At the rev-vdW-DF2 level, the reaction HBr* → Br* + H* on Al-terminated γ-TiAl(110) shows a bromine-hydrogen distance in the activated complex (bond being broken) of 1.54 Å, a magnitude of the TS imaginary frequency with the slab atoms held fixed of 33 1/cm, a q$_{ads}$(TS), net Bader charge of -0.25 e and a ZPE correction to E$_{a}$,fwd of -0.03 eV.